When an O atom (bonded to 4 Zn; 3.38 Å from the defect) at an O vacancy holding one H (charge -1; as H on metal; the missing O was bonded to 4 Zn; nearest metals Zn at 1.8 Å, Zn at 1.8 Å, Zn at 2.0 Å, Zn at 2.2 Å and Ga at 3.1 Å) in amorphous oxide of Ga and Zn in the atomic ratio 1:2 is calculated with LAK on r2SCAN geometries (remark: such values missed their lab check; a learned potential made the glass; it may ionize in a larger cell; metals trap two of the electrons, and in HSE06 such forms are almost never as stable as charge +1), the ¹⁷O quadrupole coupling constant (C_Q) is -3.23 MHz. When an O atom (bonded to 2 In and 2 Ga at 1.99 to 2.32 Å) in amorphous In-Ga-Zn oxide (In:Ga:Zn = 3:1:1) (defect-free, quenched sample 8) is calculated with HSE06 on r2SCAN geometries (remark: such values missed their lab check; a learned potential made the glass), the ¹⁷O quadrupole coupling constant (C_Q) is -2.48 MHz. We ran r2SCAN on an O atom (bonded to 3 In; 2.96 Å from the defect) at an O vacancy holding two H (charge +2; as one H on metal and a hydroxyl; the missing O was bonded to 1 In, 1 Ga and 1 Zn; nearest metals Zn at 1.9 Å, Ga at 2.1 Å, In at 2.9 Å, Ga at 3.3 Å and Ga at 3.3 Å) in non-crystalline In–Ga–Zn oxide with [In]:[Ga]:[Zn] = 1:2:1 (remark: such values missed their lab check; a learned potential made the glass) and found that its ¹⁷O quadrupole coupling constant (C_Q) is 4.99 MHz and its η$_{Q}$ is 0.43. When an O atom (bonded to 1 Ga and 2 Zn at 1.84 to 1.96 Å) (the higher in coupling of 2 such) in amorphous oxide of Ga and Zn in the atomic ratio 1:1 (pristine, quenched model 5) is calculated with HSE06 on r2SCAN geometries (remark: such values missed their lab check; a learned potential made the glass), the ¹⁷O quadrupole coupling constant (C_Q) is 6.14 MHz. We ran LAK on r2SCAN geometries on an O atom (bonded to 3 Ga; 3.35 Å from the defect) at an O vacancy with one H 3.4 Å away (charge +1; as H on metal; the missing O was bonded to 2 Ga and 1 Zn; the metals nearest to the vacant site are Ga at 1.7 Å, Ga at 2.0 Å, Zn at 2.1 Å, Ga at 3.3 Å and Zn at 3.4 Å) in amorphous oxide of Ga and Zn in the atomic ratio 2:1 (remark: such values missed their lab check; a learned potential made the glass) and found that its ¹⁷O quadrupole coupling constant (C_Q) is 5.24 MHz. When an O atom (bonded to 3 Ga; 3.19 Å from the defect) at an O vacancy with one H 2.3 Å away (charge -1; as H on metal; the missing O was bonded to 3 Ga; the metals nearest to the vacant site are Ga at 1.0 Å, Ga at 1.7 Å, Ga at 3.0 Å, Ga at 3.5 Å and Ga at 3.6 Å) in amorphous Ga2O3 is calculated with LAK on r2SCAN geometries (remark: such values missed their lab check; a learned potential made the glass; metals trap two of the electrons; includes a lasting rearrangement of the glass), the ¹⁷O quadrupole coupling constant (C_Q) is 5.59 MHz. When an O atom (bonded to 3 In and 1 Ga; 3.06 Å from the defect) at interstitial H (charge +1; as a hydroxyl; nearest metals Ga at 2.4 Å, In at 2.6 Å, Ga at 2.9 Å, In at 2.9 Å and In at 3.1 Å) in amorphous oxide of In and Ga in the atomic ratio 2:1 is calculated with HSE06 on r2SCAN geometries (remark: such values missed their lab check; a learned potential made the glass), the ¹⁷O quadrupole coupling constant (C_Q) is 3.24 MHz. We ran r2SCAN on an O atom (bonded to 2 Ga and 1 Zn; 3.91 Å from the defect) at an O vacancy holding one H (charge +1; as H on metal; the missing O was bonded to 2 Ga and 1 Zn; nearest metals Ga at 1.9 Å, Ga at 1.9 Å, Zn at 2.3 Å, Zn at 3.6 Å and Zn at 3.7 Å) in non-crystalline In–Ga–Zn oxide with [In]:[Ga]:[Zn] = 1:4:1 (remark: such values missed their lab check; a learned potential made the glass) and found that its ¹⁷O quadrupole coupling constant (C_Q) is 5.79 MHz and its η$_{Q}$ is 0.42. When an O atom (bonded to 1 In and 3 Zn at 1.98 to 2.20 Å) (the higher in coupling of 2 such) in amorphous oxide of In and Zn in the atomic ratio 1:3 (pristine, quenched model 7) is calculated with r2SCAN (remark: such values missed their lab check; a learned potential made the glass), the ¹⁷O quadrupole coupling constant (C_Q) is 3.52 MHz and the η$_{Q}$ is 0.74. When an O atom (bonded to 1 In and 2 Ga; 1.67 Å from the defect) at interstitial H (charge -1; as a hydroxyl; nearest metals Ga at 2.4 Å, In at 2.6 Å, Ga at 2.7 Å, Ga at 2.8 Å and Ga at 3.1 Å) in amorphous oxide of In and Ga in the atomic ratio 1:2 is calculated with HSE06 on r2SCAN geometries (remark: such values missed their lab check; a learned potential made the glass; metals trap two of the electrons, and in HSE06 such forms are almost never as stable as charge +1; includes a lasting rearrangement of the glass), the ¹⁷O quadrupole coupling constant (C_Q) is -3.99 MHz. When an O atom (neighbours Ga at 1.85 Å (which has 4 O), Zn at 1.94 Å (4 O), In at 2.13 Å (3 O); 2.68 Å from the defect) at an O vacancy holding one H (charge -1; as H on metal; the missing O was bonded to 1 In and 2 Zn; nearest metals Zn at 1.6 Å, Zn at 1.8 Å, In at 1.8 Å, Zn at 2.8 Å and In at 2.9 Å) in non-crystalline In–Ga–Zn oxide with [In]:[Ga]:[Zn] = 1:1:4 is calculated with LAK on r2SCAN geometries (remark: such values missed their lab check; a learned potential made the glass; metals trap two of the electrons, and in HSE06 such forms are almost never as stable as charge +1), the ¹⁷O quadrupole coupling constant (C_Q) is 4.31 MHz and the η$_{Q}$ is 0.87. When an O atom (bonded to 1 Ga and 2 Zn; 3.87 Å from the defect) at an O vacancy (charge 0; the missing O was bonded to 1 Ga and 2 Zn; nearest metals Zn at 1.6 Å, Ga at 1.6 Å, Zn at 2.1 Å, Zn at 3.3 Å and Ga at 3.3 Å) in non-crystalline In–Ga–Zn oxide with [In]:[Ga]:[Zn] = 1:1:2 is calculated with HSE06 on r2SCAN geometries (remark: such values missed their lab check; a learned potential made the glass; includes a lasting rearrangement of the glass), the ¹⁷O quadrupole coupling constant (C_Q) is -2.81 MHz. We ran LAK on r2SCAN geometries on an O atom (bonded to 2 In and 2 Zn; 2.87 Å from the defect) at interstitial H (charge +1; as a hydroxyl; nearest metals Zn at 2.4 Å, Ga at 2.4 Å, In at 2.4 Å, In at 2.5 Å and Zn at 2.6 Å) in non-crystalline In–Ga–Zn oxide with [In]:[Ga]:[Zn] = 5:1:3 (remark: such values missed their lab check; a learned potential made the glass) and found that its ¹⁷O quadrupole coupling constant (C_Q) is -0.84 MHz. When an O atom (bonded to 3 Ga; 2.04 Å from the defect) at an O vacancy (charge +2; the missing O was bonded to 3 Ga; nearest metals Ga at 2.1 Å, Ga at 2.4 Å, Ga at 3.0 Å, Ga at 3.1 Å and Ga at 3.6 Å) in amorphous oxide of In and Ga in the atomic ratio 1:5 is calculated with r2SCAN (remark: such values missed their lab check; a learned potential made the glass; includes a lasting rearrangement of the glass), the ¹⁷O quadrupole coupling constant (C_Q) is 6.44 MHz and the η$_{Q}$ is 0.20. When an O atom (neighbours In at 2.12 Å (which has 5 O), In at 2.22 Å (6 O), In at 2.26 Å (6 O), In at 2.26 Å (6 O); 2.33 Å from the defect) at an O vacancy (charge +2; the missing O was bonded to 2 In and 1 Ga; nearest metals Ga at 2.3 Å, In at 2.5 Å, In at 2.5 Å, Ga at 2.6 Å and In at 2.9 Å) in amorphous oxide of In and Ga in the atomic ratio 3:1 is calculated with LAK on r2SCAN geometries (remark: such values missed their lab check; a learned potential made the glass), the ¹⁷O quadrupole coupling constant (C_Q) is -1.27 MHz and the η$_{Q}$ is 0.69. When an O atom (bonded to 2 Ga and 1 Zn; 3.08 Å from the defect) at an O vacancy holding two H (charge 0; as two H on metals; the missing O was bonded to 3 Ga; nearest metals Ga at 1.7 Å, Ga at 1.9 Å, Ga at 2.1 Å, Zn at 2.9 Å and Ga at 3.0 Å) in amorphous oxide of Ga and Zn in the atomic ratio 5:1 is calculated with r2SCAN (remark: such values missed their lab check; a learned potential made the glass), the ¹⁷O quadrupole coupling constant (C_Q) is 5.66 MHz and the η$_{Q}$ is 0.30. When an O atom (bonded to 1 In, 1 Ga and 1 Zn; 2.93 Å from the defect) at an O vacancy holding one H (charge +1; as H on metal; the missing O was bonded to 1 In, 1 Ga and 2 Zn; nearest metals In at 2.0 Å, Zn at 2.1 Å, Zn at 2.3 Å, Ga at 2.5 Å and In at 3.6 Å) in non-crystalline In–Ga–Zn oxide with [In]:[Ga]:[Zn] = 3:2:1 is calculated with r2SCAN (remark: such values missed their lab check; a learned potential made the glass; includes a lasting rearrangement of the glass), the ¹⁷O quadrupole coupling constant (C_Q) is 4.43 MHz and the η$_{Q}$ is 0.88. We ran HSE06 on r2SCAN geometries on an O atom (bonded to 2 Ga at 1.81 to 1.82 Å) in non-crystalline In–Ga–Zn oxide with [In]:[Ga]:[Zn] = 1:3:2 (pristine, quenched model 8) (remark: such values missed their lab check; a learned potential made the glass) and found that its ¹⁷O quadrupole coupling constant (C_Q) is -4.91 MHz. When an O atom (bonded to 3 In and 1 Zn; 3.01 Å from the defect) at an O vacancy (charge +2; the missing O was bonded to 2 In and 2 Zn; nearest metals Zn at 2.2 Å, In at 2.3 Å, In at 2.5 Å, Zn at 2.5 Å and In at 3.4 Å) in non-crystalline In–Ga–Zn oxide with [In]:[Ga]:[Zn] = 10:1:1 is calculated with r2SCAN (remark: such values missed their lab check; a learned potential made the glass), the ¹⁷O quadrupole coupling constant (C_Q) is 2.77 MHz and the η$_{Q}$ is 0.65. When an O atom (bonded to 2 In, 1 Ga and 1 Zn; 3.52 Å from the defect) at an O vacancy with one H 2.6 Å away (charge -1; as H on metal; the missing O was bonded to 3 In and 1 Zn; the metals nearest to the vacant site are Ga at 1.7 Å, In at 1.7 Å, In at 2.5 Å, In at 2.9 Å and Zn at 3.2 Å) in amorphous In-Ga-Zn oxide (In:Ga:Zn = 4:1:1) is calculated with LAK on r2SCAN geometries (remark: such values missed their lab check; a learned potential made the glass; metals trap two of the electrons, and in HSE06 such forms are almost never as stable as charge +1), the ¹⁷O quadrupole coupling constant (C_Q) is -2.08 MHz. When an O atom (neighbours Ga at 1.86 Å (which has 5 O), Zn at 2.08 Å (5 O), In at 2.25 Å (5 O); 3.36 Å from the defect) at an O vacancy with one H 3.2 Å away (charge -1; as H on metal; the missing O was bonded to 3 In and 1 Ga; the metals nearest to the vacant site are Zn at 1.4 Å, In at 1.8 Å, In at 2.3 Å, Ga at 3.0 Å and Ga at 3.5 Å) in amorphous InGaZnO$_{4}$ with a low mass density of 5.53 g cm⁻³ is calculated with r2SCAN (remark: such values missed their lab check; a learned potential made the glass; metals trap two of the electrons, and in HSE06 such forms are almost never as stable as charge +1; includes a lasting rearrangement of the glass), the ¹⁷O quadrupole coupling constant (C_Q) is 5.08 MHz and the η$_{Q}$ is 0.78. We ran r2SCAN on an O atom (bonded to 2 In and 1 Ga; 2.61 Å from the defect) at an O vacancy with one H 2.4 Å away (charge -1; as H on metal; the missing O was bonded to 1 In and 2 Ga; the metals nearest to the vacant site are Ga at 1.3 Å, In at 1.9 Å, Ga at 2.2 Å, Ga at 3.6 Å and In at 3.6 Å) in amorphous oxide of In and Ga in the atomic ratio 1:1 (remark: such values missed their lab check; a learned potential made the glass; metals trap two of the electrons, and in HSE06 such forms are almost never as stable as charge +1) and found that its ¹⁷O quadrupole coupling constant (C_Q) is 3.63 MHz and its η$_{Q}$ is 0.34. We ran LAK on r2SCAN geometries on an O atom (bonded to 1 In, 1 Ga and 2 Zn; 3.15 Å from the defect) at an O vacancy (charge 0; the missing O was bonded to 2 In and 2 Zn; nearest metals In at 1.3 Å, Zn at 2.1 Å, In at 2.4 Å, Zn at 3.1 Å and Zn at 3.1 Å) in non-crystalline In–Ga–Zn oxide with [In]:[Ga]:[Zn] = 2:1:3 (remark: such values missed their lab check; a learned potential made the glass) and found that its ¹⁷O quadrupole coupling constant (C_Q) is 2.40 MHz. When an O atom (bonded to 2 In and 2 Zn; 3.44 Å from the defect) at an O vacancy holding one H (charge +1; as H on metal; the missing O was bonded to 2 In and 1 Zn; nearest metals Zn at 1.9 Å, In at 2.2 Å, In at 2.5 Å, Zn at 3.2 Å and In at 3.2 Å) in amorphous In-Zn oxide (In:Zn = 5:1) is calculated with LAK on r2SCAN geometries (remark: such values missed their lab check; a learned potential made the glass), the ¹⁷O quadrupole coupling constant (C_Q) is 3.06 MHz.